Crystal, Symmetry, System, Functional, Result
Cl6 Cs1 Pb1 Tl1, P312, "(11-20)-oriented surface, 14.4 Å thick", DFT (r2SCAN), electron affinity (EA) 4.9 eV
PtAuAgZn, P4mm, "(110) surface, 8.1 Å film", DFT (r2SCAN), E_vac − EF 4.7 eV